Calculated properties

Task: estimate the HSE result for substitutional magnesium on the aluminum site adjacent to substitutional carbon on the aluminum site in alpha-Al$_{2}$O$_{3}$ (charge +2, spin 1, about C1 symmetry, nucleus: O with 3 Al at 1.86 to 2.06 Å, 2.75 Å from the atom with the most spin).
Answer: net p spin on the atom (in its PAW sphere) 0.618 electrons

Task: estimate the HSE result for Sn on Hf's site next to interstitial N in monoclinic HfO2 (space group P21/c) (charge +2, spin 1/2, about C1 symmetry, nucleus: O with 4 Hf at 2.08 to 2.25 Å, 2.41 Å from the atom with the most spin).
Answer: net p spin on the atom (in its PAW sphere) 0.015 electrons

Q: What does HSE give for substitutional titanium on the aluminum site adjacent to substitutional beryllium on the aluminum site in wurtzite AlN (space group P6$_{3}$mc) (charge -1, spin 1/2, about Cs symmetry, nucleus: N with 1 Be at 1.83 Å, 2 Al at 1.85 Å and 1 Ti at 1.91 Å, 1.91 Å from the atom with the most spin)?
A: The net p spin on the atom (in its PAW sphere) is -0.018 electrons.